| Formula | Symmetry | Functional | Remark | Mixing energy relative to SnGe2SiO8 and SnPb2SiO8 in the P2 structure [meV per atom] |
|---|---|---|---|---|
| PbSnGeSiO8 | P2 | LAK | doubtful: it includes the strain energy of another functional's geometry | 56.80 |